1. CrBr2 (001) surface in P4_2/mnm, No. 136, 7.5-Å-thick slab: PBEsol+U net spin moment 1.33 Bohr magnetons per atom
2. TaV2SnS8 in P2/m, No. 10: DFT-LDA net spin moment 0.13 Bohr magnetons per atom
3. HgZn4Te5 in Imm2, (100) surface, 6.5 Å film: r2SCAN meta-GGA theoretical Eg 1.88 eV
4. WAs2 in C2/m, No. 12, Li at the W position, on 1 of 12 sublattice sites: TM (remark: doubtful: it includes the strain energy of another functional's geometry) ΔE_sub -0.34 eV
5. CoNiZnGe (110) surface in F-43m, No. 216, 4.0-Å-thick slab: r2SCAN+rVV10 work function Φ 4.59 eV
6. Pt3Cu4 in R3, No. 146: DFT (PBEsol) formation energy -0.10 eV/atom
7. BeZn2Hg2Te5 in P1, No. 1: DFT-LDA (remark: doubtful: it includes the strain energy of another functional's geometry) formation energy -0.27 eV/atom
8. Rb2TeBr3ClI2 in Cm, No. 8: PET-MAD-S 1.6 (machine-learned potential) formation energy -1.26 eV/atom
9. AgCuAsO4 in I-4, No. 82, Pb at the Ag position, on 1 of 4 sublattice sites: MACE-MPA-0 (machine-learned potential) ΔE_sub -1.81 eV
10. Ti2S3 in P-31c, neutral S vacancy, 40-atom cell, Ti-rich: HSE06 hybrid DFT (remark: doubtful: it includes the strain energy of another functional's geometry) E_form 1.01 eV
11. HfTi2GeO8 in Pm, neutral Hf-on-Ti antisite (site 1 of 2), 24-atom cell: r2SCAN meta-GGA average outward displacement of the defect's nearest neighbors 0.087 Å, largest displacement of a host atom 0.336 Å
12. Sr4Au2N in I4/mmm: DFT (PBEsol) density of states N(E) averaged over approximately EF ± 0.2 eV 0.466 states/eV per atom, G_Hill 17.83 GPa, modulus of elasticity (Hill average) 46.60 GPa, elastic constant C11 77.83 GPa, elastic constant C12 13.00 GPa, elastic constant C13 27.75 GPa